Calculated properties

Task: estimate the r²SCAN result for a free-standing 1.08 nm diameter [2-1-10] nanowire of trigonal tantalum nitride (Ta₂N) (P3̄m1) (Ta₁₄N₇ per period, 21 atoms in total) (remark: magnetic here, unlike the bulk, perhaps spuriously).
Answer: max. site magnetic moment 0.48 Bohr magnetons, lowest signed atom-resolved magnetic moment (positive along the largest moment) -0.32 Bohr magnetons and signed sum of atomic magnetic moments in the 21-atom cell 0.60 Bohr magnetons